DFT results

Measurements on HgF2 (Fm-3m) find a cohesive energy of 2.25 eV per atom (heats of formation). r²SCAN predicts that HgF2 (space group Fm-3m) has a density of 9.28 g/cm³, an energy above competing phases of -220 meV/atom and a cohesive energy of 2.35 eV/atom.